DFT results

Formula & Space group & Method & net magnetization [μB per atom] \\
\hline
ZrTl$_4$O$_4$ & I$\bar{4}$ & r2SCAN+rVV10 & 0.00 \\
Fe$_2$YNaO$_6$ & P2$_1$/m & r2SCAN+U & 0.80 \\
Ir$_5$Zr$_3$B$_2$ & P4/mbm & DFT-PBE & 0.00 \\
FeNa$_2$O$_3$ & C2/m & DFT-r2SCAN & 0.00 \\
La$_2$OSe$_2$ & P$\bar{3}$m1 & DFT-r2SCAN & 0.00 \\
CoZr$_2$H$_5$ & I4cm & DFT-PBE & 0.08 \\
FeCaNaN$_2$ & P2$_1$2$_1$2$_1$ & DFT-r2SCAN & 0.00 \\
TiGeSiO$_6$ & Cc & DFT-HSE06 & 0.00 \\
SrLi$_2$Na$_2$P$_2$ & R$\bar{3}$m & LAK & 0.00 \\
SrI$_2$ (strontium iodide) & Pnma & DFT-PBE & 0.00 \\
Al$_6$K$_4$O$_{11}$ & R3 & DFT-r2SCAN & 0.00 \\
FeNa$_2$IO$_6$ & R$\bar{3}$ & DFT-r2SCAN & 0.00 \\
CrMn$_3$Se$_4$ & Pmn2$_1$ & DFT-r2SCAN & 0.12 \\
La2SeF4 & R-3m & r2SCAN+rVV10 & 0.00 \\
ScNi3Rh3B3 & P63mc & DFT-r2SCAN & 0.00 \\
Pb2BiO2I3 & P4mm & r2SCAN+rVV10 & 0.00 \\
GaCuNiSc & F$\bar{4}$3m & DFT-PBE & 0.00 \\
CsGeIO$_6$ & P312 & r2SCAN+rVV10 & 0.00 \\
FeTl$_3$F$_6$ & P2$_1$/c & r2SCAN+U & 0.00 \\
FeS (iron(II) sulfide) & Imm2 & r2SCAN+rVV10 & 0.00 \\
AuRbF$_2$ & Pa$\bar{3}$ & DFT-r2SCAN & 0.00 \\
LiFeSe$_2$O$_6$ & I$\bar{4}$2d & r2SCAN+U & 0.00 \\
Mn$_2$NaAsTe & P4mm & DFT-HSE06 & 0.00 \\
MgH2P2O5 & Pm & DFT-PBE & 0.00 \\
thortveitite-type cobalt pyrophosphate & - & r2SCAN+U & 0.00 \\
Cr$_2$Na$_3$H$_9$ & R3m & DFT-r2SCAN & 0.00 \\
SnNi$_2$Li & Fm$\bar{3}$m & DFT-PBE & 0.00 \\
Lu$_2$LiRbO$_4$ & R3m & r2SCANh & 0.00 \\
nickeline (NiAs) & P63/mmc & DFT-PBE & 0.00 \\
AlSi$_4$C$_4$N & R3m & HSEsol & 0.00 \\
Al$_3$Co$_2$F$_{15}$ & P2 & r2SCAN+U & 0.00 \\
LaBiMn2O6 & Cc & r2SCAN+U & 0.80 \\